Crystal	Symmetry	Method	Result
InSb3SeTe5	R3m, rhombohedral	r2SCAN+D3(BJ)	volume 31.4 Å³/atom
NiPt5Cu4Ga2	C2/m, monoclinic	LDA	volume 12.9 Å³/atom
CsGaSe2	C2/c, monoclinic	optB88-vdW	mean electron mass 0.27 m_e
TiV3C4	Pmm2, orthorhombic	HSE06	lowest optical phonon at the zone centre (negative if imaginary) 152.0 cm⁻¹